Calculated properties

[r²SCAN] InGaZnO4 with an amorphous structure, In atom (neighbours O at 2.06, 2.13, 2.17, 2.19, 2.21 and 2.43 Å; nearest metal Ga at 3.02 Å; 4.19 Å from the defect) at an O vacancy (charge +1; the missing O was bonded to 1 Ga and 3 Zn; nearest metals Ga at 1.6 Å, Zn at 2.0 Å, Zn at 2.7 Å, Zn at 2.8 Å and Ga at 3.6 Å) (remark: not checked against measurements; a learned potential made the glass; this method's Ga and In couplings were 30 to 70% too small in two measured radicals; the isotropic part lacks core polarization; this form is never the stable one in HSE06): isotropic hyperfine constant A_iso of ¹¹⁵In = 24.4 MHz, ¹¹⁵In hyperfine interaction along the principal axis of weakest coupling = 23.0 MHz, ¹¹⁵In hyperfine interaction along the principal axis of second-strongest coupling = 23.7 MHz, largest-magnitude principal value of the ¹¹⁵In hyperfine tensor = 26.5 MHz